MoCl5* on Mo3Si(110) (Si-terminated) with 14.8 H per nm² pre-adsorbed, 1.35 nm² cell by rev-vdW-DF2 (remark: the layer rearranges into a higher form than its reference, and a lower one may exist) -> shortest bond from adsorbate Mo to surface Si 2.73 Å, shortest bond from adsorbate Mo to surface Mo 2.75 Å, shortest bond from adsorbate Cl to surface Si 2.21 Å, shortest bond from adsorbate Cl to surface Mo 2.57 Å, longest Mo-Cl bond length within the adsorbate 2.53 Å